Calculated properties

1. Al₄TeSe₂S (space group P3m1), at the lattice parameters of Ga₄TeSe₂S: PBE0@PBE computed minimum direct band gap 2.836 eV
2. MgTiO₃ (space group P4mm), 5 GPa: HSEsol computed minimum direct band gap 4.860 eV; vs measured: MgTiO3 (R-3) at ambient pressure: band gap 3.7 eV (298 K)
3. Ge2STe (space group Pm), +1.6% biaxial strain in the (100) plane, other dimensions held: HSE computed minimum direct band gap 0.686 eV
4. Pt4SiPb3 (space group Pm): PET-MAD-S 1.6 (machine-learned potential) (remark: doubtful: it relaxed to a cell whose proportions differ from the given one's by over 8%) average volume per atom 20.8 Å3/atom
5. LaB6 (space group Pm-3m): PBEsol+SOC density of electronic states g(E) within roughly 0.2 eV on either side of the Fermi level 0.134 states/eV per atom
6. SnSi₄C₅ (space group Cm): PET-MAD-S 1.6 (machine-learned potential) E_f -0.06 eV per atom
7. Li3SeS2 (space group P4/mmm), at 5 GPa: revPBE+D3(BJ) density of electronic states g(E) within roughly 0.2 eV on either side of the Fermi level 0.279 states/eV per atom
8. Hf₃TiSe₈, freestanding sheet, in-plane uniaxial ε = +1%, ⊥ shortest lattice translation, other dimensions kept constant: GGA-PBE IP 5.49 eV
9. rhombohedral LaAlO₃: GGA-PBEsol εs 26.6; vs measured: static permittivity 23.4 (single crystal, microwave)
10. InGaAl₂S₆ (space group R3): MACE-MPA-0 (machine-learned potential) softest optical mode frequency at q = 0 (negative if unstable) 69.79 cm^-1
11. TaHfSe₄ (space group P-6m2): rev-vdW-DF2 (remark: without LO-TO splitting) maximum zone-center phonon frequency (no LO-TO splitting) 245 cm^-1
12. ZnCdAl (space group P4mm), uniaxial strain ∥ [110]: -3%: GGA-PBEsol cell length a 2.883 Å, lattice constant c 6.432 Å, theoretical density 6.366 g/cm³, average nearest-neighbor distance 2.663 Å, minimum distance from Zn to its nearest neighbors 2.661 Å, avg. transverse strain εT 0.767 %
13. szomolnokite (H₂FeSO₅) (space group C2/c), +1.5% [100]/[010] shear strain: r²SCAN (remark: not the ground state) magnetization M 0.44 μB per atom
14. IrAl5Cu (space group P-6m2): SevenNet-0 (machine-learned potential) E_f -0.28 eV per atom
15. Cs3BrI2 (space group I4/mmm), -2.25% biaxial strain in the (001) plane: B3LYP computed band gap 5.41 eV
16. Sr₂SnRuO₆ (space group P4/mmm): SevenNet-l3i5 (machine-learned potential) elastic stiffness c44 61.17 GPa, Voigt-Reuss-Hill Poisson ratio ν_VRH 0.300, longitudinal sound speed in the polycrystalline material 6.349 km/s, polycrystalline shear wave velocity 3.394 km/s, Debye temperature from elastic constants 476.1 K
17. YCuOS (space group P-6m2): GGA-PBEsol hole effective mass mh* harmonically averaged over directions 1.405 m_0
18. TaNbSb₂ (space group C2): PET-OMat-S+D3(BJ) (machine-learned potential) softest optical mode frequency at q = 0 (negative if unstable) 62.73 cm^-1
19. CdMg3STe3 (space group Pmm2): r2SCAN+rVV10 average electron effective mass 0.21 m_0
20. Sc₂PbHfO₆ (space group Pmn2₁): GGA-PBE theoretical density 7.444 g/cm³, average nearest-neighbor distance 2.128 Å, cell length a 7.965 Å, b-axis lattice constant 5.819 Å, lattice constant c 5.502 Å, average Hf-site bond length (6 nearest neighbors) 2.134 Å
21. WN (space group P6₃mc): PET-MAD-S 1.6 (machine-learned potential) E_f -0.16 eV per atom; vs measured: WN (phase not stated): formation enthalpy -24 kJ/mol
22. WTiO₄ (space group Imm2): r2SCAN+D3(BJ)-ATM density of electronic states g(E) within roughly 0.2 eV on either side of the Fermi level 0.283 states/eV per atom
23. WMoS₃Se (space group P3m1), ε_biax = -2% in the (0001) plane: GFN1-xTB (tight binding) hole effective mass mh* harmonically averaged over directions 0.854 m_0, E_strain 9.336 meV atom⁻¹, mean in-plane stress σ∥ (positive = tensile) -4.393 GPa
24. AgAu₂Sn (space group F-43m), at the lattice parameters of AgCu₂Sn: r²SCAN density of electronic states g(E) within roughly 0.2 eV on either side of the Fermi level 0.205 states/eV per atom, Fermi-surface average of vF 11.99 10⁵ m/s
25. alpha-quartz GeO₂, uniaxial strain ∥ [1-100]: -1.5%: GGA-PBEsol avg. transverse strain εT 0.334 %
26. WMo₃S₈ (space group Cm), uniaxial strain ∥ [001]: +0.5%: GFN1-xTB (tight binding) (remark: doubtful: it relaxed to a cell whose proportions differ from the given one's by over 8%) average volume per atom 17.5 Å3/atom
27. AlAs (space group Pa-3): r2SCAN+D3(BJ) bulk elastic modulus 77 GPa; vs measured: AlAs (zincblende, F-43m): bulk modulus 77 GPa
28. W2S3Se, sheet: GGA-PBEsol (remark: doubtful) average electron effective mass 0.39 m_0
29. SnGeO₄ (space group Cmmm), ε_biax = +1.5% in the (010) plane: CHGNet 0.3.0 (machine-learned potential) softest optical mode frequency at q = 0 (negative if unstable) 110.1 cm^-1
30. Ge3SiO8 (space group P2/m), -1% biaxial strain in the (100) plane: r²SCAN average electron effective mass 0.33 m_0
31. BaSc2TiO6 (space group R32): PBE0 computed minimum direct band gap 4.236 eV
32. GaTe, freestanding sheet: GGA-PBE IP 5.24 eV